Q: What does PET-OMat-S (machine-learned potential) give for HfNbN2 (P-6m2)?
A: The bulk modulus is 288 GPa.

Q: What does PET-MAD-S 1.6 (machine-learned potential) give for HfNbC2 (P-6m2)?
A: The bulk modulus is 228 GPa.